formula & symmetry & theory & result \\
\hline
tetragonal CoMgLa$_2$Ba & P4/mmm, No. 123 & DFT-r2SCAN & closest La–Co contact distance 2.70 angstrom; closest Mg–Co contact distance 2.74 angstrom; closest Ba–Mg contact distance 3.82 angstrom \\
cubic FeF$_3$ & Pm$\bar{3}$m, No. 221 & r2SCAN+U & closest Fe–F contact distance 1.93 angstrom \\